DFT results

Calculations on beta-GaSe (P63/mmc) (+3.38% shear strain between [1-100] and [0001]) with SCAN (remark: doubtful) yield a mean electron mass of 0.13 electron masses. Measurements on unstrained GaSe (hexagonal, P63/mmc) find an electron mass of 1.6 m_e (along c).
With PBE+D3(BJ), we obtain for LuIn3 intermetallic (Pm-3m, #221) (remark: doubtful) a density of states within about 0.2 eV of the Fermi level of 0.414 states/eV per atom.